Simulation summary

At the HSE06 on r2SCAN geometries level, an O atom (bonded to 1 In and 2 Zn; 3.30 Å from the defect) at an O vacancy (charge 0; the missing O was bonded to 1 In, 1 Ga and 2 Zn; nearest metals Ga at 1.3 Å, Zn at 1.8 Å, Zn at 1.9 Å, In at 2.4 Å and In at 3.3 Å) in amorphous indium gallium zinc oxide with an atomic ratio of In:Ga:Zn = 2:3:1 (remark: such values missed their lab check; a learned potential made the glass) shows a quadrupole coupling C_Q of ¹⁷O of 4.53 MHz.

According to LAK on r2SCAN geometries, an O atom (bonded to 3 In and 1 Zn at 2.02 to 2.44 Å) in In-Zn-O in the amorphous phase (In:Zn at. ratio 1:1) (quenched sample no. 7, free of defects) (remark: such values missed their lab check; a learned potential made the glass) has a quadrupole coupling C_Q of ¹⁷O of 2.71 MHz.